DFT results

## a-HfO2 (6.7 OH/nm²), reaction toluidine → toluidine* (which only swaps a proton with the surface; toluidine = p-toluidine), lateral cell area: 1.19 nm²
r²SCAN+rVV10 results
remark: one patch of a glass that a learned potential made
H-O distance at the transition state (a bond that the reaction forms): 0.99 Å
N-Hf distance at the transition state (a bond that the reaction forms): 2.24 Å
N-H distance at the transition state (a bond that the reaction breaks): 2.13 Å
lower bound on the transition state's imaginary frequency: 407 cm-1
zero-point correction to the transition-state energy (relative to the separated reactants): 0.02 eV

## wurtzite-type GaN with zinc substituted on 25% and niobium on 12.5% of the cation sites, fully relaxed, single Ga30Zn12Nb6N48 SQS
DFT (PBEsol) results
remark: not checked against measurements
electromechanical coupling kt²: 3.0 %

## a-SiO2 (4.1 OH/nm²), C atom (in C4H10AlO; bonded to 3 H and Al) of reacted AlMe2(OiPr) (split into C4H10AlO (on O) and CH3 (on Si)), areal coverage of 0.69 per square nanometer
HSE06 ΔSCF on r²SCAN+rVV10 geometries results
remark: not checked against measurements; one small patch, and a learned potential made the glass; the surface is metastable, as it has a lower form; other products may be lower
core-level C 1s binding-energy shift (relative to C bonded to 3 H and Al in gaseous AlMe2(OiPr)): 0.03 eV

## Σ33 (225)[1-10] symmetric tilt grain boundary in rock-salt TiN
r2SCAN meta-GGA results
radius of the largest interstitial hole, to the nearest nucleus: 2.01 Å

## a-Si3N4 slab terminated by NH2 (4.3 nm⁻²) and NH (4.3 nm⁻²), reaction [C6H5S]* + Ru(tmm)(CO)3 → [C6H5S]Ru(tmm)(CO)2* + CO (Ru(tmm)(CO)3 = tricarbonyl(trimethylenemethane)ruthenium) at a full inhibitor layer of benzenethiol (bound by PhSH + NH2* → C6H5S* + NH3; 3.4 per nm²), lateral cell area: 1.16 nm²
ωB97M-V//r²SCAN+rVV10 results
remark: not checked against measurements; its edge-sharing tetrahedra may be unusually reactive; one patch of a glass that a learned potential made; the slab has a lower form
reaction energy (from the separated reactants to the adsorbed products): 1.67 eV
reaction energy (from the separated reactants to the separated products): 1.82 eV

## isolated V⁰–Ta⁰ atom pair, lowest-energy state found, separate α and β spatial orbitals
scalar-relativistic r²SCAN results
net number of unpaired spins (0.3 Å apart): 2
net number of unpaired spins (0.35 Å apart): 2
net number of unpaired spins (0.4 Å apart): 0.00
net number of unpaired spins (0.45 Å apart): 0.00
net number of unpaired spins (0.5 Å apart): 0.00
net number of unpaired spins (0.6 Å apart): 0.00

## molybdenum monocarbide (P-6m2, no. 187), diffusion of interstitial Ru
optB86b-vdW on r²SCAN geometries results
remark: not checked against measurements
migration barrier (within the (001) plane): 1.06 eV
upper bound on the migration barrier (in all three dimensions): 2.99 eV
solution energy at the highest saddle (against bulk Ru): 10.02 eV

## t-Hf0.5Zr0.5O2 (space group P42/nmc) co-doped with 6.25% La and 3.12% Ti on cation sites plus 1.56% compensating V_O per O site, fully relaxed, single Zr15Hf14La2TiO63 SQS
DFT-LDA results
remark: not checked against measurements; the tetragonal cell is distorted, and is tetragonal only on average
mean optical permittivity: 5.38

## gas-phase ion-pair formation e⁻ + BMe2(CH2tBu) → BMe2⁺ + CH2tBu⁻ + e⁻
r²SCAN-D4//ωB97X-D3(BJ) results
remark: not checked against measurements
thermochemical threshold energy at 0 K: 10.02 eV

## lanthanum- and yttrium-doped Pca2_1 Hf0.5Zr0.5O2 with the two dopants on 3.12% and 3.12% of the cation sites respectively and 1.56% of the O sites vacant for charge compensation, fully relaxed, single Hf15Zr15LaYO63 SQS
r2SCAN meta-GGA results
remark: not checked against measurements
mean optical permittivity: 4.83

## reaction Ru(PhEt)* → Ru* + PhEt* on Ru(0001), PhEt: ethylbenzene
harmonic transition-state theory on RPBE//rev-vdW-DF2 results
remark: DFT didn't follow the whole path
log10 of the forward rate constant in s⁻¹ (200 °C): -3.4
log10 of the forward rate constant in s⁻¹ (300 °C): -0.8
log10 of the forward rate constant in s⁻¹ (400 °C): 1.1
log10 of the backward rate constant in s⁻¹ (300 °C, per site at unit coverages): 2.0

## hydroxylated tetragonal SrTiO3(001), SrO-ended, with 3.3 OH that bridge two Sr and 3.3 lattice OH per nm², etch step HF(g) → F (on 2 Sr) + H (on 1 OH) (HF splitting its H-F bond, starting over Sr and O), lateral cell area of 1.21 nm²
r²SCAN+rVV10 results
remark: not checked against measurements; no saddle was found; the surface is metastable, as it has a lower form
activation barrier (from the start of the path): 0.00 eV

## gallium zinc oxide (amorphous, 1 Ga per 2 Zn), Zn atom (neighbours O at 2.04, 2.05, 2.07, 2.19 and 2.20 Å; nearest metal Ga at 2.84 Å; 4.2 Å from the defect) at an O vacancy (charge +1; the missing O was bonded to 2 Ga and 2 Zn; nearest metals Zn at 1.7 Å, Ga at 1.8 Å, Ga at 2.2 Å, Zn at 2.9 Å and Ga at 3.6 Å)
HSE06 on r²SCAN geometries results
remark: a learned potential made the glass; this form is never the stable one in HSE06
net s spin on the atom (in its PAW sphere): 0.003 electrons
net p spin on the atom (in its PAW sphere): 0.000 electrons
net d spin on the atom (in its PAW sphere): 0.001 electrons

## CHNH2(ads) → CHNH(ads) + H(ads) on ε-TaN(10-11) (N termination)
harmonic transition-state theory on r²SCAN+rVV10//rev-vdW-DF2 results
remark: the same calculation in rev-vdW-DF2 missed its lab check on barriers
log10 of the forward rate constant in s⁻¹ (200 °C): 6.0
log10 of the forward rate constant in s⁻¹ (300 °C): 7.2
log10 of the forward rate constant in s⁻¹ (400 °C): 8.0
log10 of the backward rate constant in s⁻¹ (300 °C, per site at unit coverages): -6.6

## the gas-phase dissociative electron attachment e⁻ + GeHMe → GeH⁻ + CH3
ωB97M-V//ωB97X-D3(BJ) results
remark: not checked against measurements
thermochemical threshold energy at 0 K: 1.63 eV

## isolated C⁰–Ag⁰ atom pair, lowest-lying electronic state obtained
scalar-relativistic r²SCAN results
highest occupied orbital energy (1.6 Å apart): -5.20 eV
highest occupied orbital energy (1.8 Å apart): -5.15 eV

## clean (001) face of TiSi2 in the C54 structure, surface Ti atom (bonded to 8 Si, and to 5 C of the adsorbate; 0.5 Å above the adsorbate-free surface's top heavy atom) beside intact adsorbed CoCp2, areal coverage of 0.64 per square nanometer
PBEsol ΔSCF on r²SCAN+rVV10 geometries results
remark: its lab check passed, but had no case like this; the thin slab distorts; the surface is metastable, as it has a lower form; partly dissociated, with a bond stretched by over 18%
core-level Ti 2p3/2 binding-energy shift (relative to the substrate's own line): 1.01 eV

## oxygen vacancy near the a-Al2O3/a-In3GaZn2O8 interface, 2.6 Å into the amorphous In3GaZn2O8 from interface 1, total charge +2, reaction: among the atoms of H in the O vacancy + H on a nearby anion, a step that breaks In-H, Zn-H and O-H and forms In-H and O-H
HSE06 hybrid DFT results
remark: one path at one site in one model; a more direct path may be much lower; not checked against measurements
forward barrier: 1.96 eV
reverse barrier: 1.86 eV

## amorphous InGaZnO4, In atom (with a share of the trapped electrons; neighbours O at 2.06, 2.31, 2.31 and 2.38 Å; nearest metal Zn at 2.86 Å; 1.63 Å from the defect) at an O vacancy (charge 0; the missing O was bonded to 3 In and 1 Zn; nearest metals Zn at 1.6 Å, In at 1.6 Å, In at 2.3 Å, In at 2.5 Å and Ga at 3.6 Å)
r²SCAN ΔSCF results
remark: not checked against measurements; a learned potential made the glass
core-level In 3d binding-energy shift (relative to its element's mean in the defect-free film): 0.09 eV

## sublimation Ga2(C6H14NO)2(tBu)4(s) → Ga2(C6H14NO)2(tBu)4(g) (C6H14NO has SMILES CC(C)(C)NCC[O-]), molecular crystal in the P21/c structure, primitive cell of 2 formula units
PBE0-D4//rev-vdW-DF2 results
remark: the same calculation in rev-vdW-DF2 missed its lab check on differences between like compounds
static sublimation energy (no vibrations): 132.1 kJ/mol
sublimation enthalpy at 298 K (estimated as the static energy minus 2RT): 127.2 kJ/mol
D4 dispersion part of the static sublimation energy: 151.0 kJ/mol

## indium zinc oxide (amorphous, 1 In per 1 Zn), O atom (bonded to 3 In and 1 Zn; 3.51 Å from the defect) at interstitial H (charge +1; as a hydroxyl; nearest metals In at 2.6 Å, In at 2.6 Å, In at 2.7 Å, In at 2.8 Å and In at 2.8 Å)
HSE06 on r²SCAN geometries results
remark: such values missed their lab check; a learned potential made the glass; includes a lasting rearrangement of the glass
quadrupole coupling C_Q of ¹⁷O: 1.91 MHz

## [Cu(C2H2N3)(H2O)4]+ (solvent: water), square pyramidal, doublet, ligand bound by 1 ring N; ligand, in any protonation state: 1,2,3-triazole
B3LYP-D4/C-PCM with no outer waters results
O-H bond length of the most positive H: 0.972 Å
zero-point energy: 389.2 kJ/mol
coordination number of Cu: 5

## shorted metal-ferroelectric-metal structure of Pca2_1 Hf0.5Zr0.5O2(001) with W(110) as top and bottom electrodes, 8 cation planes thick, ordered alloy, bcc W strained to fit the film, abrupt single-domain model, polarization counted from cubic fluorite, with 1/2 O removed and 1/2 N added for each outermost cation at its top interface, polarized toward the top interface
r²SCAN+rVV10 results
remark: not checked against measurements
shift of the top interface's electron barrier from the stoichiometric interface's: -0.68 eV

## layer-ordered wurtzite AlN with Sc on 41.7% of cation sites, filling one basal plane after the next adjacent one, variable-cell relaxation to zero stress, Al28Sc20N48 supercell, single-domain state
r²SCAN+rVV10 results
clamped-ion piezoelectric constant e33: -0.58 C/m²
internal-strain part of the piezoelectric constant e33: 2.31 C/m²
clamped-ion elastic constant C33: 350 GPa

## homolytic cleavage of the Ti–Cl bond in gaseous TiCl
CCSD(T)//ωB97X-D3(BJ) results
remark: not checked against measurements; a ground state's spin is unsure
bond dissociation energy at 0 K: 4.23 eV

## Si0.5Ge0.5(100)-2×1 with 1 ML of H (one on every dimer atom), surface Si atom (bonded to H, 2 Si and Ge; 0.1 Å below the surface's top heavy atom)
r²SCAN+rVV10 results
remark: one random arrangement of the alloy
bond length Si-H: 1.49 Å
shortest bond length Si-Si: 2.35 Å
longest bond length Si-Si: 2.36 Å
bond length Si-Ge: 2.46 Å

## (benzene)(1,3-cyclohexadiene)ruthenium adsorbed on hydroxylated α-Al2O3(0001), with 15.3 bridging OH per nm², coverage 0.73 per nm², intact
r²SCAN+rVV10 results
deformation energy of the surface: 0.03 eV
deformation energy of the adsorbate: 0.02 eV
interaction energy of the deformed adsorbate and surface: -0.89 eV
nonlocal dispersion term of the adsorption energy: -0.49 eV

## wurtzite aluminium nitride (P6_3mc, no. 186), N_i center, charge +1, spin 1, about Cs symmetry, nucleus: Al with 4 N at 1.86 to 1.90 Å, 4.43 Å from the atom with the most spin, mean of 2 alike
HSE06 hybrid DFT results
remark: the isotropic part lacks core polarization
isotropic ²⁷Al hyperfine coupling a: 2.72 MHz
axial ²⁷Al hyperfine coupling b (A∥ = a + 2b): 0.49 MHz

## capacitor at V = 0 (film: wurtzite Al0.67Sc0.33N (0001), both electrodes: VN (111) with N termination), idealized single-domain stack with sharp interfaces, film of 8 cation planes with minority cations ordered in zigzag chains, its in-plane lattice imposed on VN (NaCl prototype)
spin-polarized r²SCAN+rVV10 on geometries relaxed without spin results
remark: the same calculation in HSE06 missed its lab check; an electrode reconstructed; sensitive to spin
electron barrier (interface that the polarization points away from): 2.31 eV
electron barrier (interface that the polarization points toward): 2.33 eV
hole barrier (interface that the polarization points away from): 0.88 eV
hole barrier (interface that the polarization points toward): 0.86 eV

## surface-hydroxylated m-ZrO2(-111) (4.5 OH_br/nm²), surface O atom (bonded to 2 H and Zr; donating an H bond to O; 0.9 Å above the adsorbate-free surface's top heavy atom) beside reacted BuPO3H2 (split into C4H10O3P (on Zr) and H (on O)), areal coverage of 0.75 per square nanometer
r²SCAN ΔSCF on r²SCAN+rVV10 geometries results
remark: its lab check passed, but had no case like this; other products may be lower
core-level O 1s binding energy (from the vacuum level of the adsorbate-free surface, calibrated to one measured line): 537.96 eV
core-level O 1s binding-energy shift (relative to the substrate's own line): 3.30 eV
initial-state part of the O 1s shift (relative to the substrate's own line): 1.39 eV
final-state (screening) part of the O 1s shift (relative to the substrate's own line): 1.91 eV

## gas-phase dissociative ionization e⁻ + Si(OH)(OMe)3 → Si(OH)(OMe)2⁺ + OCH3 + 2 e⁻
B2GP-PLYP-D3(BJ)//ωB97X-D3(BJ) results
remark: not checked against measurements
thermochemical threshold energy at 0 K: 11.49 eV

## amorphous phase of In-Ga-Zn-O with 1:3:2 cation stoichiometry, H atom (neighbours Ga at 1.64 Å (which has 4 O), Zn at 2.02 Å (3 O); nearest O at 2.68 and 2.77 Å) at an O vacancy holding one H (charge 0; as H on metal; the missing O was bonded to 2 Ga and 1 Zn; nearest metals Ga at 1.7 Å, Zn at 2.0 Å, Ga at 2.8 Å, Ga at 3.3 Å and Ga at 3.3 Å)
HSE06 on r²SCAN geometries results
remark: not checked against measurements; a learned potential made the glass; it may ionize in a larger cell; this form is never the stable one in HSE06
isotropic ¹H hyperfine coupling: 5.5 MHz
principal ¹H hyperfine value (smallest in size): 4.5 MHz
principal ¹H hyperfine value (middle in size): 4.7 MHz
principal ¹H hyperfine value (largest in size): 7.2 MHz